Simulation summary

1. Ca2Pt3Zn (R-3m): PET-OMAD-S (machine-learned potential) min. optical phonon freq. at Γ (imag. as negative) 71.35 cm-1
2. TaAl (Cmcm): r²SCAN average DOS within approximately ±0.2 eV of the Fermi level 0.448 states/eV per atom, Drude plasma energy ħω_p averaged over directions 4.871 eV, ρ0λ averaged over transport directions 12.87 10⁻¹⁶ Ω m²
3. Y2TiInN (P4/mmm): rev-vdW-DF2 average DOS within approximately ±0.2 eV of the Fermi level 0.651 states/eV per atom, electron spin polarization in an energy window around EF 16.08 %, highest spin magnetic moment among all atomic sites 0.769 Bohr magnetons
4. NbMo7 (P4/mmm): r²SCAN average DOS within approximately ±0.2 eV of the Fermi level 0.489 states/eV per atom
5. In5GaAs2Sb4 (C2), (001) plane strained biaxially by +3%: SOGGA E_strained − E_unstrained 13.29 meV per atom, average of the two in-plane principal stresses (tension taken as positive) 2.259 GPa
6. Ag4CuAu3As4 (I-42m): HSE mean atomic volume 18.6 Å³ per atom
7. YZn2Al (Amm2): GGA-PBEsol bulk modulus B 83 GPa
8. SnPt3S8 (C2/m): r2SCAN+D3(BJ) mean atomic volume 19.8 Å³ per atom
9. TiPt6Pd (P4/mmm): HISS (remark: without LO-TO splitting) top zone-centre optical mode 210 cm-1
10. LiGaC (F-43m): r²SCAN (remark: doubtful: two programs disagree under PBEsol) formation energy 0.01 eV/atom
11. MgGeP2O8 (C2/m), under uniaxial strain of -2% in the [001] direction: LDA E_strained − E_unstrained 1.642 meV per atom, σ (uniaxial, tension positive) -2.654 GPa
12. Ta2NbRu6Pt3 (C2/m): r²SCAN min. optical phonon freq. at Γ (imag. as negative) 94.28 cm-1
13. Ga2AlN2P (Imm2): r²SCAN conduction-band effective mass 0.18 m₀
14. AlIn5P6 (P-31m): PET-OMat-S (machine-learned potential) bulk modulus B 71 GPa
15. Nb3V2Cr (Cmmm), (001) plane strained biaxially by +2.4%: GGA-PBEsol min. optical phonon freq. at Γ (imag. as negative) 118.9 cm-1
16. Ti2Pt2GeSi (R3m): MACE-MPA-0 (machine-learned potential) mean atomic volume 17.5 Å³ per atom